Computed values

ZrNbVGe6 (No. 3) | HSE12s | volume per atom 16.0 Å^3/atom
KIrS2 (No. 160) | PBEsol (remark: without LO-TO splitting) | highest optical phonon frequency at Γ 344 cm-1
Rh5Ge3, (100) thin film, approximately 14 Å thick, with Pd on the outermost Rh sites | optPBE-vdW | electronic density of states near the Fermi level (within about 0.2 eV) 0.588 states/eV per atom
Sr2PtSn6 (No. 164) | HSE06 | electronic density of states near the Fermi level (within about 0.2 eV) 0.388 states/eV per atom